GFN1-xTB (tight binding) predicts that B20 cobalt monosilicide (P213, cubic) ((111)-plane biaxial strain: +0.5%) has an energy relative to the unstrained structure of 0.495 meV/atom and a mean in-plane stress σ_∥ (positive = tensile) of 1.385 GPa. PET-MAD-S 1.6 (machine-learned potential) predicts that the Ag-Al compound AgAl (P-6m2, hexagonal) ((0001)-plane biaxial strain: +1.6%) has an energy relative to the unstrained structure of 3.153 meV/atom and a mean in-plane stress σ_∥ (positive = tensile) of 1.877 GPa. MACE-MPA-0 (machine-learned potential) gives Ba2RuNbO6 (P4/mmm) (+1.6% biaxial strain in the (110) plane) an energy relative to the unstrained structure of 5.271 meV/atom and a mean in-plane stress σ_∥ (positive = tensile) of 3.731 GPa. PET-OMat-S (machine-learned potential) gives ferroelectric orthorhombic hafnia (under uniaxial strain of +2.4% in the [100] direction) an energy relative to the unstrained structure of 5.349 meV/atom and a uniaxial normal stress (compression negative) of 5.938 GPa. MACE-MPA-0+D3(BJ) (machine-learned potential) gives tetragonal CsAuCl3 perovskite (under uniaxial strain of +1.6% in the [001] direction) an energy relative to the unstrained structure of 0.940 meV/atom and a uniaxial normal stress (compression negative) of 0.601 GPa. PET-OMAD-S (machine-learned potential) predicts that MgZn3O4 (magnesium zinc oxide) (P3m1, trigonal) (+4.5% strain along [0001], no Poisson relaxation) has an energy relative to the unstrained structure of 14.63 meV/atom and a uniaxial normal stress (compression negative) of 8.657 GPa. SevenNet-l3i5 (machine-learned potential) gives Pb2TiSnO6 (lead titanium tin oxide) (Pmm2, orthorhombic) ((001)-plane biaxial strain: -1.5%) an energy relative to the unstrained structure of 0.232 meV/atom and a mean in-plane stress σ_∥ (positive = tensile) of 1.403 GPa. SevenNet-0 (machine-learned potential) predicts that InSc2N3 (P-3m1) (+0.8% biaxial strain in the (0001) plane) has an energy relative to the unstrained structure of 1.664 meV/atom and a mean in-plane stress σ_∥ (positive = tensile) of 2.791 GPa.